Ni2Cu9As3 (space group Amm2, No. 38)
functional: PBE
largest spin moment on one atom: 0.000 μB

Sr2ZrRuO6 (space group P4/mmm, No. 123)
functional: PBEsol
remark: not the ground state; doubtful
largest spin moment on one atom: 0.577 μB